- LiBaUN₃ in P2₁/m: DFT (r2SCAN) enthalpy of formation -1.25 eV atom⁻¹
- YbPtSn in P6̄2m: DFT (r2SCAN) electronic density of states N(EF) with SO coupling 1.98 per eV per atom
- RhAuBi₄ in C2/c: r2SCAN+rVV10 average volume per atom 26.2 Å^3/atom
- Ni2CuZn in Cm: DFT (r2SCAN) computed VBM–CBM gap 0.00 eV